[r2SCAN+rVV10] F/a-HfO2 at 6.7 F atoms nm⁻², C atom (bonded to H, O and 2 C) of intact adsorbed iPrOH, coverage 0.84 per nm² (remark: one small patch, and a learned potential made the glass; the surface is metastable, as it has a lower form; a bond of the surface opens): bonded C–H distance = 1.09 angstrom, bonded C–O distance = 1.47 angstrom, bonded C–C distance = 1.51 angstrom, perpendicular height above the outermost heavy atom of the adsorbate-free substrate = 0.6 angstrom
[r2SCAN+rVV10] p(2×1)-O/Mo(110) (0.5 ML, threefold hollow), C atom (in C3H8N; bonded to 3 H and C) of reacted Hf(NEtMe)4 (split into C9H24HfN3 (on Mo and O) and C3H8N (on Mo)), coverage 0.55 per nm² (remark: other products may be lower): bonded C–H distance = 1.09 angstrom, bonded C–C distance = 1.52 angstrom, perpendicular height above the outermost heavy atom of the adsorbate-free substrate = 2.8 angstrom